DFT results

formula & symmetry & case & functional & remark & mean electron mass [electron masses] \\
\hline
orthorhombic Ba1 O2 & No. 62 & at 1.5 GPa & PBE & doubtful & 2.15 \\